DFT results

| Crystal | Space group | Case | Theory | Remark | Result |
|---|---|---|---|---|---|
| Al | Fm-3m, cubic | mode I cleavage on (310), interlayer spacing 0.63 Å at the cleavage plane | DFT (r2SCAN) | not checked against measurements | relaxed work of separation (both faces together, in the 1×1 cell) 2.38 J/m²; rigid work of separation (both faces together, unrelaxed) 2.43 J/m²; peak traction (in rigid separation) 15.1 GPa; opening at the peak traction 0.6 Å; rigid work of separation per broken bond 0.27 eV |
| Cu | Fm-3m | cleavage on the (111) plane, cut between atomic planes 2.06 Å apart | RPBE on rescaled r2SCAN geometries | not checked against measurements | relaxed work of separation (both faces together, in the 1×1 cell) 2.23 J/m²; rigid work of separation (both faces together, unrelaxed) 2.23 J/m²; peak traction (in rigid separation, estimated at r2SCAN's peak opening) 17.4 GPa |
| Pt | Fm-3m | cleavage through a sheet of interstitial H in the (111) plane, 3.72 H per nm² or 1 per 4 primitive cells of the plane, neutral cell, cut between atomic planes 2.27 Å apart | r2SCAN+rVV10 on r2SCAN geometries | not checked against measurements | relaxed work of separation (both faces together) 3.49 J/m² |
| Ir | Fm-3m, cubic | mode I cleavage on (310), cleaved along a stepped path, lateral cell parameters 7.19 Å, 7.19 Å and 115° | PBEsol on rescaled r2SCAN geometries | not checked against measurements | relaxed work of separation (both faces together, for the lowest structure found in r2SCAN) 6.97 J/m² |
| Co | P6_3/mmc, hexagonal | decohesion at a (0001) layer of iron atoms substituting for cobalt, Γ_Fe = 4.78 nm⁻² (1 per 4 primitive 2D cells), cell charge q = 0, cleaved between atomic planes spaced by 1.98 Å | RPBE on rescaled PBEsol geometries | not checked against measurements | relaxed work of separation (both faces together) 3.79 J/m² |
| TiN | Fm-3m | cleavage on the (110) plane, with a stepped cut in a cell of 4.23 × 5.98 Å | r2SCAN+rVV10 on r2SCAN geometries | not checked against measurements; r2SCAN probably overstates the clean faces' magnetism | relaxed work of separation (both faces together, for the lowest structure found in r2SCAN) 5.20 J/m² |
| SiC | P6_3mc, hexagonal | mode I cleavage on (01-12), 4H polytype, cut dividing one atomic layer between the two surfaces, both C-terminated | r2SCAN+rVV10 on r2SCAN geometries | not checked against measurements; may depend on the slab's thickness | relaxed work of separation (both faces together, in the 1×1 cell) 7.36 J/m² |
| Si | Fd-3m | cleavage on the (211) plane, a cut that shares one atomic plane's atoms between the two sides | r2SCAN+rVV10 on r2SCAN geometries | not checked against measurements; may depend on the slab's thickness; the slab may have begun to change phase, so it may depend on the thickness | relaxed work of separation (both faces together, in the 1×1 cell) 3.60 J/m² |